DFT results

Compound, Case, Theory, Remark, Quadrupole coupling C_Q of ¹⁷O [MHz], Field-gradient asymmetry η
Ga₂O₃ with an amorphous structure, "O atom (bonded to 3 Ga; 3.38 Å from the defect) at an O vacancy with one H 3.0 Å away (charge -1; as H on metal; the missing O was bonded to 3 Ga; the metals nearest to the vacant site are Ga at 1.5 Å, Ga at 1.8 Å, Ga at 2.3 Å, Ga at 3.2 Å and Ga at 3.5 Å)", DFT-r2SCAN, such values missed their lab check; a learned potential made the glass; metals trap two of the electrons, 5.71, 0.27